DFT results

compound, space group, case, functional, heat of solution of B on C's site [eV], heat of solution of B on C's site at saturation [eV], change of volume by one atom of B on C's site [Å³]
Ti2NbC2, C2/c, dilute B solute, r2SCAN, -0.83, 0.95, 2.0
Nb₅HfC₆, "C2/m, monoclinic", boron dissolved at low concentration, r2SCAN, 0.15, 0.73, 1.9